Computed values

Compound & Space group & Case & Method & Remark & Result \\
\hline
SrGa$_{2}$B$_{2}$N & I4/mmm & - & DFT (r2SCAN) & - & crystal density 5.384 g/cc; mean NN distance 1.939 Å; a-axis length 3.821 Å; c-axis lattice parameter 11.10 Å; Ga-site bond length averaged over the 4 nearest neighbours 2.345 Å \\
GdTaSbO & P4/nmm & - & DFT (PBEsol) & - & formation energy from the elements -1.67 eV per atom \\
RaPdF$_{6}$ & R$\bar{3}$m & - & PET-MAD-S 1.6 (machine-learned potential) & - & lowest Γ-point phonon frequency excluding acoustic modes (imaginary reported as negative) -69.36 cm⁻¹ \\
AgCuHgSnS4 & I-4 & - & DFT (r2SCAN) & doubtful: the gap is so narrow that the bands may be crossed or inverted & calculated smallest valence-to-conduction band gap at the same k-point 0.022 eV \\
LiScRhAs & F$\bar{4}$3m & - & DFT (r2SCAN) & - & reciprocal of the direction-averaged inverse hole effective mass 0.273 m0 \\
CsK2Nb3O9 & P3m1 & - & LAK & doubtful: it includes the strain energy of another functional's geometry & enthalpy of mixing ΔH$_{mix}$ from the R3m end members KNbO$_{3}$ and CsNbO$_{3}$ 25.03 meV per atom \\
ordered Cd$_{0.25}$Hg$_{0.25}$Zn$_{0.5}$S & P$\bar{4}$2m & - & hybrid DFT (HSE06) & - & calculated band gap E$_{g}$ 1.99 eV \\
ordered ZrSSe$_{0.5}$Te$_{0.5}$ & P3m1 & - & rVV10 & - & K$_{0}$ 35 GPa \\
ordered Ga$_{0.8}$Al$_{0.2}$P$_{0.6}$As$_{0.4}$ & R3m & - & GFN1-xTB (tight binding) & - & V/N 22.7 A^3/atom \\
Ti$_{2}$CSi MAX phase & - & +1.5% (0001) biaxial strain, out-of-plane dimension fixed & PET-MAD-S 1.6 (machine-learned potential) & - & strain-induced change in total energy 5.698 meV per atom; direction-averaged in-plane stress σ$_{ip}$ (positive for tension) 4.647 GPa \\
TiNb$_{2}$Co$_{6}$Ga$_{3}$ & Immm & - & DFT (PBEsol) & - & magnetic moment per atom 0.42 Bohr magnetons per atom \\
ZrPt$_{2}$S$_{2}$Se$_{4}$ & C2/m & - & rVV10 & - & formation energy from the elements -0.65 eV per atom \\